Compound; Space group; Case; Functional; Remark; Result
bare TiN(100); -; adsorbed product of the step Hf(NMe2)3* → Hf(NMe2)2* + NMe2* (earlier: Hf(NMe2)4 dissociates at its bond to NMe2), coverage 0.86 per nm²; r2SCAN on r2SCAN+rVV10 geometries; "the program warned about the relaxation's electronic state; the product may have lower forms"; work function after adsorption 2.78 eV
fluorine-terminated bixbyite-type In2O3(111) with a F surface density of 3.4 nm⁻²; -; ligand transfer F* + HCOOH → HCOO* + HF, which hands HCOO to a top In atom (originally bonded to 3 O and 3 F), A = 1.78 nm² per surface cell; ωB97M-V//r2SCAN+rVV10; "not checked against measurements; the reagent may bind far more strongly at the surface's O"; adsorption energy of the unreacted molecule (negative = exothermic) -0.96 eV
F-decorated As vacancy near the Al2O3 interface on the In-terminated InAs(001) surface; -; 2.0 Å below interface 1 on the InAs side, top Al2O3/cation-terminated InAs(001) interface; HISS; "one site in one model; includes a wider rearrangement of the stack; the defect moves or rebonds away from this site; its depth differs with its charge; not checked against measurements"; "energy released on binding a free F atom, with the defect in charge state +2 both before and after 4.29 eV; fluorine binding energy referenced to the free atom (Fermi energy at the InAs valence-band maximum, positive if favourable) 3.75 eV; binding energy relative to an isolated F atom with the Fermi level at midgap of InAs (positive = bound) 4.03 eV"
polar orthorhombic HfO2; Pca2_1, orthorhombic; Ti dopant on a Hf site adjacent to an O vacancy, charge -1, spin 1/2, on the O site with 4 Hf at a mean 2.18 Å, about C1 symmetry, nucleus: Hf with 6 O at 2.04 to 2.21 Å, 3.35 Å from the atom with the most spin; r2SCAN on HSE06 geometries; the electron may be partly the host's own; spin density integrated over the atom's Voronoi cell 0.029 electrons
OH-terminated β-Ga2O3(010) with 5.8 terminal OH/nm² plus 5.8 bridging OH/nm²; -; "reaction O-InEt2* + H2O → O-InEt(OH)* + C2H6 (co-reactant's ligand exchange; following O-H* + InEt3 → O-InEt2* + C2H6; the grafted In is bonded to one O and two OH of the surface), lateral cell area of 1.37 nm²"; r2SCAN+rVV10; "this method missed its lab check on barriers; a higher saddle may lie on the way; a lower path may exist; the saddle covers only a later part of the step; the saddle covers only part of the step"; reverse barrier from the adsorbed products 1.47 eV
low-cristobalite SiO2(101) (single-silanol coverage: 4.9 nm⁻²); -; "band of the Zn-O stretch of OH bonded to Zn (mixed with the Zn-O stretch of O bonded to Si and Zn; motion of the slab's own bonds; one mode per cell) at the reacting site before the step Zn-O-H* + Hf(NMe2)4 → Zn-O-Hf(NMe2)3* + HNMe2 (earlier: ZnMe2 binds at O-H and loses Me as CH4, then H2O replaces the grafted group's Me with OH, releasing CH4), A_cell = 1.6 nm²"; r2SCAN+rVV10; -; "average length of the stretching bonds 1.807 Å; Cartesian force constant of the bonded pair projected onto the bond axis 17.8 eV/Å²"
gaseous IrCp(vtms); -; name: (cyclopentadienyl)(vinyltrimethylsilane)iridium; binary-encounter-Bethe (BEB) theory on G0W0 levels//ωB97X-D3(BJ); not checked against measurements; "total ionisation cross section σ_ion for 8 eV electrons 0.538 Å²; total ionisation cross section σ_ion for 10 eV electrons 2.17 Å²; total ionisation cross section σ_ion for 12 eV electrons 4.71 Å²; total ionisation cross section σ_ion for 15 eV electrons 9.49 Å²; total ionisation cross section σ_ion for 20 eV electrons 18.4 Å²; total ionisation cross section σ_ion for 30 eV electrons 30.5 Å²"
the aqueous cleavage of the Si-O bond of Si(OH)3-OGe(OH)3 (a cluster model of SiGe's oxide) by H2PO4⁻; -; 3 further explicit waters, etchant at 1 mol/L, associative path; ωB97M-V/C-PCM//B3LYP-D4; "this method missed its lab check; the change with temperature is unreliable"; "log10 of the per-bond transition state theory rate in s⁻¹ at 80 °C in 1 M etchant 3.1; log10 of the per-bond transition state theory rate in s⁻¹ at 160 °C in 1 M etchant 3.4"
MoP; P-6m2; free-standing 3.02 nm thick (0001) film, 19 atomic layers, both faces Mo-terminated, with 5.5 N atoms/nm² adsorbed in an ordered layer on the top face; r²SCAN; this method missed its lab check on elements' work functions; electron work function W, mean of the top and bottom sides 4.47 eV
fluorinated wz-ZnO(10-10), 11.9 F nm⁻²; -; ligand transfer F* + TiBr4 → Br* + TiFBr3, which hands Br to a top Zn atom (originally bonded to 4 F and 1 O), A = 1.34 nm² per surface cell; HSE06-D3(BJ)//r2SCAN+rVV10; "r2SCAN+rVV10 missed its lab check on barriers; a higher saddle may lie on the way; a lower path may exist; the barrier may be largely the molecule's release from another site; the surface is metastable, as it has a lower form"; "energy of the TS referenced to the separated reactants -0.93 eV; reverse barrier from the adsorbed products 0.81 eV"
6-layer MoS2 film with stacking AbA BcB AbA CaC AbA BcB, lettered from the bottom; -; stacking listed bottom to top, anions in uppercase; r2SCAN+rVV10; -; "interlayer gap d between layers 1 and 2 from the bottom, measured between facing atomic planes 3.103 Å; interlayer gap d between layers 2 and 3 from the bottom, measured between facing atomic planes 3.095 Å; interlayer gap d between layers 3 and 4 from the bottom, measured between facing atomic planes 3.094 Å; interlayer gap d between layers 4 and 5 from the bottom, measured between facing atomic planes 3.096 Å; interlayer gap d between layers 5 and 6 from the bottom, measured between facing atomic planes 3.104 Å"
C; Fd-3m, cubic; substitutional Au impurity, M_tot = 1 μ_B at q = +2, M_tot = 2 μ_B at q = +1; r²SCAN; "the spin is unsure; such values missed their lab check"; "effective harmonic phonon energy of the q = +2 potential energy curve in the +2/+1 configuration coordinate diagram 29 meV; Franck–Condon energy EFC in final charge state +1, from the ground-state geometry of initial charge state +2 0.15 eV; HR factor, q = +1, starting at the q = +2 geometry 5.0; effective harmonic phonon energy of the q = +1 potential energy curve in the +2/+1 configuration coordinate diagram 30 meV"